Simulation summary

## Na4ZnBi2 (space group R-3m)
GGA-PBEsol results
formation energy from the elements: -0.25 eV per atom

## NbTiCrN3 (space group I4mm, No. 107)
SevenNet-0 (machine-learned potential) results
remark: not the ground state
formation energy from the elements: -1.06 eV per atom

## AlAuO2 (space group Pna21, No. 33)
PBEsol+D3(BJ) results
remark: doubtful: it includes the strain energy of another functional's geometry
formation energy from the elements: -1.60 eV per atom

## Cu2AgAsSeS3 (space group Cm)
MACE-MPA-0 (machine-learned potential) results
formation energy from the elements: -0.16 eV per atom